NiAl (space group Pm-3m), step along [001] on the (110) surface, one-layer step without reconstruction, taken from a (210) vicinal with 6.1 Å terraces, most stable PBEsol edge at the centre of the chemical potential window, lowest coordination at Al (CN 8), 0.5 more Al per period along the step than bulk and terraces account for / RPBE on rescaled PBEsol geometries (remark: the same calculation in r2SCAN+rVV10 missed its lab check) / step formation energy per period at chemical potentials midway between the elemental limits: 340 meV / formation energy per unit length of step edge (chemical potentials centered between the pure-element bounds): 116.5 meV/Å / ledge energy per edge period in equilibrium with a pure nickel reservoir: 662 meV / ledge energy per edge period in equilibrium with a pure aluminum reservoir: 18 meV
a-InGaZnO4 obtained at a quenching rate of 3 K ps⁻¹, O atom (bonded to 2 In, 1 Ga and 1 Zn; 3.46 Å from the defect) at an O vacancy (charge 0; the missing O was bonded to 1 Ga and 3 Zn; nearest metals Ga at 1.6 Å, Zn at 1.8 Å, Zn at 1.8 Å, Zn at 3.1 Å and Ga at 3.4 Å) / DFT (r2SCAN) (remark: such values missed their lab check; a learned potential made the glass) / ¹⁷O quadrupolar coupling constant C_Q: -2.05 MHz / asymmetry parameter of the nuclear quadrupole interaction: 0.46
amorphous indium gallium zinc oxide with an atomic ratio of In:Ga:Zn = 2:1:1, In atom (neighbours O at 2.07, 2.09, 2.10, 2.17 and 2.38 Å; nearest metal Ga at 3.17 Å; 2.52 Å from the defect) at an O vacancy (charge +1; the missing O was bonded to 2 In and 2 Zn; nearest metals Zn at 1.9 Å, Zn at 2.0 Å, In at 2.4 Å, In at 2.5 Å and Ga at 3.3 Å) / LAK on r2SCAN geometries (remark: a learned potential made the glass; it may ionize in a larger cell; this form is never the stable one in HSE06) / atomic s spin population ρs in the PAW sphere: 0.006 electrons / np↑ − np↓ within the atomic PAW sphere: -0.002 electrons / atomic d spin population ρd within the PAW radius: 0.000 electrons
cubic diamond (C), arsenic–nitrogen complex (As_{C}–N_{C}), lowest-energy structure taken separately for each charge / DD-r2SCAN (remark: the pair may not be bound) / (2+/+) double donor level above the valence band: 2.33 eV / pressure coefficient of the (+2/+1) transition level relative to the valence band maximum: 10 meV/GPa / d(EC − ET)/dp, +2/+1 level: -5 meV/GPa
gas-phase dissociation SiH2(nBu) → SiH2 + nBu / r2SCAN-D4//ωB97X-D3(BJ) (remark: not checked against measurements) / BDE at 0 K: 2.74 eV
a single Ru adatom on Ru(0001) under 3% of biaxial tension / transition-state theory on RPBE with r2SCAN+rVV10's prefactor (remark: not checked against measurements) / single-path hopping rate in the most favorable direction at 25 °C: 280 s⁻¹ / single-path hopping rate in the most favorable direction at 100 °C: 30000 s⁻¹ / single-path hopping rate in the most favorable direction at 250 °C: 6.1e+06 s⁻¹ / single-path hopping rate in the most favorable direction at 400 °C: 1.2e+08 s⁻¹
AlH2Cl_ads on copper (111) / RPBE//rev-vdW-DF2 (remark: the same calculation in rev-vdW-DF2 missed its lab check) / energy of adsorption (negative = exothermic): -1.00 eV / E_form (ref. Al(s), HCl(g), H2(g)): -1.21 eV
isolated system of one neutral neon atom and one neutral cadmium atom, lowest state found, V(r)/(Z_1Z_2e²/4πε_0r) / scalar-relativistic r2SCAN (remark: not checked against measurements) / Coulomb screening function at an internuclear distance of 1.1 Å: 0.00891 / Coulomb screening function at an internuclear distance of 1.2 Å: 0.00620 / Coulomb screening function at an internuclear distance of 1.3 Å: 0.00430 / Coulomb screening function at an internuclear distance of 1.4 Å: 0.00299 / Coulomb screening function at an internuclear distance of 1.5 Å: 0.00209 / Coulomb screening function at an internuclear distance of 1.6 Å: 0.00148